Simulation summary

MEAM (force field) predicts that L12-ordered CoPd3 has an enthalpy of mixing ΔH_mix with respect to pure Fm-3m palladium and Fm-3m cobalt of -87.56 meV per atom.